At the HSE06//r²SCAN+rVV10 level, the reaction OH(surface) + 1/2 Cl2(g) → Cl(surface) + 1/2 O2(g) + 1/2 H2(g) on amorphous HfO₂ with an initial OH coverage of 6.7 nm⁻², after substitution of 3.3 OH/nm² by Cl (surface area of 1.20 nm² per cell) (remark: not checked against measurements; a rebuilt layer, which a real surface needn't reach; one patch of a glass that a learned potential made) shows a mean energy of reaction for building up this coverage from zero of 1.25 eV.

At the PBE0-D3(BJ)//ωB97X-D3(BJ) level, the gas-phase dissociative electron attachment e⁻ + ZnEt2 → ZnEt⁻ + C2H5 (remark: not checked against measurements) shows a thermochemical onset at 0 K of 1.95 eV.

According to HSE06 on r²SCAN geometries, an In atom (bonded to 6 O; 2.72 Å from the defect) at an O vacancy holding one H (charge -1; as H on metal; the missing O was bonded to 3 In and 1 Ga; nearest metals In at 2.1 Å, Ga at 2.2 Å, In at 2.5 Å, In at 2.7 Å and In at 3.7 Å) in In-Ga-O in the amorphous phase (In:Ga at. ratio 3:1) (remark: such values missed their lab check, which had only other elements; a learned potential made the glass; it may ionize in a larger cell; metals trap two of the electrons, and in HSE06 such forms are almost never as stable as charge +1) has a C_Q(¹¹⁵In) of 311 MHz.

At the r²SCAN level, an O atom (neighbours Zn at 1.91 Å (which has 5 O), Zn at 2.01 Å (4 O), Zn at 2.04 Å (5 O), Zn at 2.09 Å (4 O); 2.38 Å from the defect) at interstitial H (charge 0; as H on metal; nearest metals Zn at 1.8 Å, Zn at 1.9 Å, Zn at 2.6 Å, Ga at 2.6 Å and Zn at 3.0 Å) in amorphous phase of In-Ga-Zn-O with 2:1:3 cation stoichiometry (remark: a learned potential made the glass; the structure isn't a minimum in HSE06; this form is never the stable one in HSE06) shows an atomic s spin population ρs in the PAW sphere of 0.007 electrons and a np↑ − np↓ within the atomic PAW sphere of 0.093 electrons.

According to LAK on r²SCAN geometries, a Zn atom (bonded to 4 O; 2.33 Å from the defect) at an O vacancy holding one H (charge -1; as H on metal; the missing O was bonded to 1 In, 1 Ga and 2 Zn; nearest metals In at 1.4 Å, In at 2.1 Å, In at 2.1 Å, Zn at 3.0 Å and Ga at 3.4 Å) in amorphous phase of In-Ga-Zn-O with 4:2:3 cation stoichiometry (remark: such values missed their lab check; a learned potential made the glass; metals trap two of the electrons, and in HSE06 such forms are almost never as stable as charge +1) has a ⁶⁷Zn NMR quadrupolar coupling parameter C_Q of 32.5 MHz.

At the LAK on r²SCAN geometries level, a Ga atom (bonded to 4 O; 3.24 Å from the defect) at an O vacancy holding two H (charge +2; as one H on metal and a hydroxyl; the missing O was bonded to 2 In and 2 Ga; nearest metals Ga at 1.8 Å, In at 2.0 Å, Ga at 2.4 Å, In at 2.6 Å and In at 3.7 Å) in a-InGaZnO₄ cooled at a rate of 270 × 10¹² K/s (remark: such values missed their lab check; a learned potential made the glass) shows a ⁷¹Ga QCC (C_Q) of -11.3 MHz.

At the ωB97M-V//ωB97X-D3(BJ) level, gaseous Si(OMe)3(OEt) (name: ethoxytrimethoxysilane) shows a weight of O-centered 2p orbitals in the vertical-ionization hole orbital of 75 %, a weight of C-centered 2p orbitals in the vertical-ionization hole orbital of 13 %, a weight of H-centered 1s orbitals in the vertical-ionization hole orbital of 10 % and an rms radius of the hole orbital for vertical ionization of 2.0 Å.

At the r²SCAN on r²SCAN+rVV10 geometries level, a C atom (in C2H6NSn; bonded to 3 H and N) of reacted Sn(NMe2)4 (split into C2H6NSn (on Si and Ti), 2 × C2H6N (on Ti) and C2H6N (on Si)) on clean C54-TiSi₂(001) (adsorbed at an areal density of 0.64/nm²) (remark: the thin slab distorts; the surface is metastable, as it has a lower form; other products may be lower) shows a ground-state Bader charge of C of 0.40 e.

At the PBEsol level, SrPd4B in Pnma (r2SCAN structure, axes b < a < c) shows a Sharvin conductance per unit area through the (111) plane of 0.331 ×10¹⁵ S/m².

According to r²SCAN+rVV10//rev-vdW-DF2, the formation of Ir(1,5-COD)* and cyclo[CCHCHCHCH]* from Ir(cyclo[CCHCHCHCH])(1,5-COD)* on Ir(111) (cod: 1,5-cyclooctadiene) (remark: the same calculation in rev-vdW-DF2 missed its lab check; the saddle has no imaginary mode on a rigid slab) has a forward activation barrier from the adsorbed reactant of 0.68 eV.

According to r²SCAN with a full core hole, an O atom (neighbours Ga at 1.93 Å (which has 4 O), Ga at 1.94 Å (4 O), Ga at 2.07 Å (5 O), Ga at 2.30 Å (5 O)) in amorphous Ga₂O₃ (defect-free, melt-quenched sample 1, broadened by 1 eV, energy scale aligned to the experimental peak of ZnO) (remark: not checked against measurements; a learned potential made the glass) has an O K-edge XANES peak height (absolute cross section, peak 1 of 2) of 1.52 Mb and a cross section at the 2nd of 2 maxima in the O K-edge NEXAFS of 0.96 Mb.

According to transition-state theory on rev-vdW-DF2//r²SCAN+rVV10, tetrakis(dimethylamido)hafnium adsorbed on a full inhibitor layer of 1,2,4-triazole (bound by triazole + OH* → C2H2N3* + H2O; 3.4 per nm²) on a-SiO₂ slab with 4.1 surface OH per nm² (supercell area 1.45 nm², p_gas = 10 Pa) (remark: not checked against measurements; one patch of a glass that a learned potential made; the slab has a lower form; with estimated vibrations) has a log10 of the equilibrium fractional coverage by the intact molecule at 250 °C, ignoring reactions of -10.1.

According to RPBE//PBE0-D3(BJ), the gas-phase reaction Al(CH3CH(CH2)CH3)2Cl → Al(CH3CH(CH2)CH3)(CH3)Cl + CH3CHCH2 (remark: not checked against measurements) has a heat of reaction, ΔH, at 298 K of 38.2 kJ/mol.

According to r²SCAN with a full core hole, an O atom (neighbours Zn at 1.91 Å (which has 3 O), Ga at 1.93 Å (4 O), Zn at 1.99 Å (4 O), Zn at 2.17 Å (4 O); 2.67 Å from the defect) at an O vacancy (charge 0; the missing O was bonded to 1 Ga and 3 Zn; nearest metals Zn at 1.5 Å, Ga at 1.5 Å, Zn at 2.0 Å, Zn at 2.3 Å and Zn at 3.4 Å) in amorphous phase of In-Ga-Zn-O with 1:3:6 cation stoichiometry (1 eV line broadening, absolute energy scale set by the measured peak of ZnO) (remark: not checked against measurements; a learned potential made the glass) has an O K-edge XANES peak height (absolute cross section, peak 1 of 4) of 0.97 Mb, a cross section at the 2nd of 4 maxima in the O K-edge NEXAFS of 0.86 Mb, an O K-edge XANES peak cross-section (peak 3 of 4) of 0.81 Mb and an O K-edge XAS peak cross-section (peak 4 of 4) of 0.64 Mb.

According to transition-state theory on rev-vdW-DF2//r²SCAN+rVV10, the reaction N-H* + Hf(OtBu)4 → N-Hf(OtBu)3* + tBuOH (Hf(OtBu)4 = tetrakis(tert-butoxo)hafnium) on β-Si3N4(0001) with 6.0 OH and 6.0 NH per nm² (1.50 nm² cell, gas at 10 Pa) (remark: this method missed its lab check on sticking probabilities; a higher saddle may lie on the way; the slab has a lower form; with estimated vibrations) has a base-10 logarithm of the unimolecular rate constant from the adsorbed state in s⁻¹ at 250 °C of -4.8.

According to r²SCAN, interstitial F in wurtzite GaN in P63mc (charge -1, C3v symmetry, local vibrational mode: the 2nd highest of 4 found about its light atoms, mostly of atoms other than the defect's F, 2-fold degenerate) (remark: further local modes may be missing) has a mode kinetic energy fraction on N at 2.31 Å from the defect F atom (higher value of 2 such neighbors) of 0.29, a kinetic energy distribution (KED) fraction for the more weakly contributing of 2 N atoms located 2.31 Å from the defect F of 0.28, a normalized kinetic energy distribution (KED) weight in the mode for a neighboring N atom 2.30 Å away from the defect's F of 0.23 and a fraction of the mode's kinetic energy localized on the defect's F atom of 0.09.

At the ωB97M-V//ωB97X-D3(BJ) level, the gas-phase dissociation WOCl4(NCMe)⁺ → WOCl3(NCMe)⁺ + Cl (NCMe: acetonitrile) (remark: not checked against measurements) shows a D(0 K) of 0.50 eV.

According to r²SCAN + Landauer transport, Mg at the [11̄0]-tilt Σ11 (113) symmetric grain boundary in fcc Cu (on Cu sites, solute coverage 4.72 atoms/nm²) (remark: this method missed its lab check on pure metals' clean boundaries; may not be converged) has a segregation-induced change in GB specific resistance of 0.0485 fΩ m², a RA product of 0.114 fΩ m², a R̄ of 11.4 % and an areal Landauer conductance of 1.005 ×10¹⁵ S/m².

According to scalar-relativistic LDA, the germanium–cesium neutral-atom pair in isolation (lowest-energy electronic solution found, vs. two non-interacting atoms) (remark: not checked against measurements) has an interaction energy at a separation of 2.2 Å of 0.954 eV, an interaction energy at a separation of 2.4 Å of -0.223 eV, an interaction energy at a separation of 2.6 Å of -1.048 eV and an interaction energy at a separation of 2.8 Å of -1.586 eV.

At the rev-vdW-DF2 level, an ordered monolayer of the thiol C6H6S (R-SH → RS* + ½ H2, R = phenyl) on Pt(111) (clean surface) (packing density 3.75 molecules/nm², 1 per supercell) (remark: this kind of calculation missed its lab check) shows a molecular layer thickness, taken as the vertical distance from the uncoated surface's top atom to the layer's top atom, H not counted of 5.2 Å.

According to ωB97M-V//r²SCAN+rVV10, the reaction GaCH3(g) → GaCH3* (adsorption of a growth species) on clean GaSb (110) (A = 1.58 nm² per surface cell) (remark: not checked against measurements) has an E_ads (negative for exothermic adsorption) of -1.43 eV.

According to PBE0-D4//rev-vdW-DF2, solid Zn(hfac)2 (molecular crystal, space group C2/c, 4 formula units per primitive cell, an ordered model of a disordered crystal) (remark: the same calculation in rev-vdW-DF2 missed its lab check on differences between like compounds; melting and decomposition are ignored; this method overstates metal-organics' vapor pressures, on average over tenfold; a very soft mode may overstate the entropy and pressure) has a decimal logarithm of the saturated vapour pressure in Pa at 25 °C of 2.1, a decimal logarithm of the saturated vapour pressure in Pa at 75 °C of 4.4, a decimal logarithm of the saturated vapour pressure in Pa at 125 °C of 6.1 and a temperature for a sublimation pressure of 1 Torr of 299 K.

At the r²SCAN level, W diffusion by exchange with a vacancy in tetragonal dimolybdenum nitride (Mo₂N) in I4₁/amd (at a Mo lattice site with a paired Mo vacancy, rich limits bounded by the pure elements or by spontaneously forming vacancies, no competing compounds included) (remark: this method missed its lab check; the host's order may not be its lowest; the perfect host can distort, which makes this less sure; may not be converged with the cell's size; a lower path may be missing; diffusion in real samples may be far faster) shows a diffusion activation energy at the equilibrium vacancy concentration under Mo-rich conditions of 2.95 eV and a diffusion activation energy at the equilibrium vacancy concentration under N-rich conditions of 2.93 eV.

At the TASK on r²SCAN geometries level, β-Ga₂O₃:H (C2/m, [H] = 6.3×10²⁰ cm⁻³, on 1.11% of O sites) (ordered array of neutral impurities, 3 nearest-neighbor Ga of which 1 tetrahedral, pure host's r2SCAN lattice, local symmetry Cs, spin-orbit coupling neglected) (remark: not checked against measurements; another form is close in energy, and other methods may prefer it) shows a ΔE_VBM (doped minus undoped, host cores aligned) of -0.017 eV, a Bloch character retained by the valence band edge of 96 %, a H character at the top of the valence band of 0.0 %, a doping-induced conduction band edge shift (aligned at the host cores) of 0.032 eV, a fraction of spectral weight preserved at the conduction band edge of 97 % and a H contribution to the conduction band minimum of 0.6 %.

At the RPBE ΔSCF on r²SCAN+rVV10 geometries level, a surface Ru atom (bonded to 2 H and 9 Ru; level with the adsorbate-free surface's top heavy atom; one of 3 alike) beside reacted Ti(NMe2)4 (turned into C8H25N4Ti (with H from the slab, with no bond to the surface)) on (0001) surface of ruthenium with every fcc hollow occupied by one hydrogen atom (adsorbed at an areal density of 0.99/nm²) (remark: its lab check passed, but had no case like this; other products may be lower) shows a Ru 3d5/2 core-level binding energy relative to EF (calibrated against one experimental peak) of 279.73 eV and a Ru 3d5/2 core-level shift with respect to the substrate line of -0.27 eV.

According to rev-vdW-DF2, the bond scission of adsorbed MoO(OH)Cl₂ that gives MoOCl₂* and OH* on the Si-terminated (110) surface of Mo₅Si₃ (remark: this method puts whole depositions too far uphill; a bond is so stretched that an adsorbate may be little more than its pieces) has a reaction energy for separately adsorbed reactants and products of -0.13 eV.

According to RPA@PBEsol//r²SCAN+rVV10, ZnEt2 adsorbed on bare Mo(110) (coverage 0.89 per nm², intact) (remark: not checked against measurements; at best metastable, as a reacted form is lower in r2SCAN+rVV10) has a ΔE_ads (negative means binding) of -1.44 eV.

According to r²SCAN, a Ga atom (bonded to 4 O; 3.26 Å from the defect) at interstitial H (charge +1; as a hydroxyl; nearest metals Ga at 2.3 Å, Ga at 2.5 Å, Ga at 2.5 Å, In at 2.6 Å and Zn at 3.0 Å) in amorphous phase of In-Ga-Zn-O with 2:2:1 cation stoichiometry (remark: such values missed their lab check; a learned potential made the glass) has a ⁷¹Ga QCC (C_Q) of 26.1 MHz and a η (EFG) of 0.13.

At the CCSD(T)//ωB97X-D3(BJ) level, the gas-phase protolysis InCl3 + HCOOH → In(HCOO)Cl2 + HCl (remark: the same calculation in ωB97M-V missed its lab check on activation energies; the saddle lies below the separated products; its basis overbinds saddles with such heavy atoms, so the barrier is probably too low) shows a 298 K activation enthalpy for the singlet channel measured from the separated-reactant asymptote of -14.5 kJ/mol.

According to B3LYP-D4/C-PCM, the second intermediate in the aqueous cleavage of the Si-N bond of Si(OSiH3)2(OH)-NHSiH3 (a cluster model of silicon oxynitride) by F⁻ (3 further explicit waters, etchant at 1 mol/L, associative path; at this point: adduct) has a Si–N distance to the leaving group of 1.989 Å, a new Si–F bond length of 1.725 Å and a bond angle between the newly attached and departing groups of 175 °.

At the rev-vdW-DF2 level, trimethyl(pyrrolidino)silane adsorbed on bare θ-TaN(0001), ending in Ta (molecular adsorption, coverage 1.12 nm⁻²) (remark: the same calculation in r2SCAN+rVV10 missed its lab check; the surface is metastable, as it has a lower form; at best metastable, as a reacted form is lower in r2SCAN+rVV10) shows a ΔE_ads (negative means binding) of -1.01 eV.

According to scalar-relativistic PBE0, the strontium–technetium neutral-atom pair in isolation (lowest-energy electronic solution found, vs. two non-interacting atoms) (remark: not checked against measurements) has an interaction energy at a separation of 2.2 Å of -0.285 eV and an interaction energy at a separation of 2.4 Å of -0.715 eV.